Compound & Space group & System & Functional & Remark & Result \\
\hline
amorphous In-Ga-Zn oxide (In:Ga:Zn = 1:3:6) & - & In atom (bonded to 5 O; to 6 O without the defect; 2.45 Å from the defect) at an O vacancy holding one H (charge +1; as H on metal; the missing O was bonded to 1 In, 1 Ga and 2 Zn; nearest metals Zn at 1.9 Å, Zn at 2.0 Å, Ga at 2.4 Å, In at 2.4 Å and Zn at 2.9 Å) & DFT (r2SCAN) & such values missed their lab check, which had only other elements; a learned potential made the glass; the sign means little, as η is near 1 & quadrupole coupling C_Q of ¹¹⁵In 281 MHz; field-gradient asymmetry η 0.95 \\
loss of one H atom from adsorbed AlHCl2 to the surface, forming AlCl2* and H*, on Al-terminated NiAl(100) & - & - & harmonic transition-state theory on RPBE//rev-vdW-DF2 & - & log10 of the forward rate constant in s⁻¹ (200 °C) 10.6; log10 of the forward rate constant in s⁻¹ (300 °C) 11.0; log10 of the forward rate constant in s⁻¹ (400 °C) 11.3; log10 of the backward rate constant in s⁻¹ (300 °C, per site at unit coverages) 8.9; log10 of the reaction probability per collision from the gas (300 °C) 0.0 \\
platinum dialuminide & #225 & atomic site-swapping disorder, LRO parameter 0.74, ordered = 1, random = 0 & r2SCAN on PBEsol geometries & - & density of states at the Fermi level 0.36 states/(eV atom); energy above the perfect crystal 0.216 eV/atom \\
ordered Hf$_{0.5}$Zr$_{0.5}$O$_{2}$ & #7 & magnesium substitutional on hafnium complexed with a carbon substitutional on oxygen, polar orthorhombic phase, Hf and Zr in alternate (001) planes, charge -2, at a 3-fold site of O, C1 symmetry, atom: the defect's C, with 1 O, 2 Zr, 1 Hf and 1 Mg as neighbours & DFT (r2SCAN) & - & on-site force constant (stiffest axis, with all other atoms held) 23.5 eV/Å²; on-site force constant (middle axis, with all other atoms held) 17.7 eV/Å²; on-site force constant (softest axis, with all other atoms held) 11.2 eV/Å² \\
post-reactive complex in the gas-phase reaction of Pt(CH$_{2}$CHCH$_{2}$)$_{2}$ with CH$_{3}$CH$_{2}$OH to give Pt(CH$_{2}$CHCH$_{2}$)(CH$_{3}$CH$_{2}$O) and CH$_{3}$CHCH$_{2}$ & - & multiplicity = 1 & ωB97M-V//ωB97X-D3(BJ) & not checked against measurements & enthalpy at 298 K relative to the separated reactants -11.9 kJ/mol \\
hydroxylated (0001) surface of α-Al$_{2}$O$_{3}$ with a bridging OH density of 15.3 nm⁻² & - & O atom (in C6H14AlO2; bonded to C and Al; accepting an H bond from O; one of 2 alike) of the adsorbed product of the step O-H* + Al(OiPr)3 → O-Al(OiPr)2* + iPrOH, surface coverage 0.73 nm⁻² & HSE06 ΔSCF on r2SCAN+rVV10 geometries & not checked against measurements; the product may have lower forms & core-level O 1s binding-energy shift (relative to O bonded to C and Al in gaseous Al(OiPr)3) -2.21 eV \\
m-hafnium oxide & - & silicon substitutional on hafnium complexed with a scandium substitutional on hafnium, charge 0, spin 1/2, about C1 symmetry, nucleus: Sc with 6 O at 2.05 to 2.27 Å, part of the defect, 3.04 Å from the atom with the most spin & r2SCAN on HSE06 geometries & transition-metal guests' couplings missed their lab check; a lower, rearranged state exists & isotropic ⁴⁵Sc hyperfine coupling a 0.42 MHz; axial ⁴⁵Sc hyperfine coupling b (A∥ = a + 2b) 0.86 MHz \\
tungsten & #229 & randomly distributed substitutional Nb on W sites, 25.0 for every 100 atomic sites of the perfect crystal & r2SCAN on PBEsol geometries & - & density of states at the Fermi level 0.39 states/(eV atom) \\
amorphous oxide of Ga and Zn in the atomic ratio 1:2 & - & Ga atom (bonded to 3 O; to 4 O without the defect; 2.06 Å from the defect) at an O vacancy (charge 0; the missing O was bonded to 3 Ga and 1 Zn; nearest metals Ga at 1.6 Å, Ga at 1.7 Å, Ga at 2.1 Å, Zn at 2.4 Å and Ga at 3.1 Å) & LAK on r2SCAN geometries & such values missed their lab check; a learned potential made the glass & quadrupole coupling C_Q of ⁷¹Ga 43.2 MHz \\
the reaction Ru(CH2CHCH2)2(cod)* → Ru(CH2CHCH2)2* + cod* on Ru(0001) precovered with 1.9 CH2CHCH2 per nm² & - & 1.59 nm² cell, cod: 1,5-cyclooctadiene & RPBE//rev-vdW-DF2 & DFT didn't follow the whole path; the saddle is mainly another motion than the bond's breaking; the reactant is unbound in this method, so this means little & activation barrier from the adsorbed reactant 2.61 eV \\
MeOH adsorbed on GaAs(110), with one OH on each top Ga and one H on each top As & - & molecularly adsorbed at 0.74 per nm² & RPBE-D3//r2SCAN+rVV10 & not checked against measurements; the surface is metastable, as it has a lower form & adsorption energy (negative if bound) -0.67 eV \\
amorphous form of Ga$_{2}$O$_{3}$ & - & O atom (bonded to 3 Ga; 2.83 Å from the defect) at an O vacancy (charge +2; the missing O was bonded to 3 Ga; nearest metals Ga at 2.2 Å, Ga at 2.5 Å, Ga at 2.5 Å, Ga at 3.0 Å and Ga at 3.6 Å) & LAK on r2SCAN geometries & such values missed their lab check; a learned potential made the glass & quadrupole coupling C_Q of ¹⁷O 4.54 MHz \\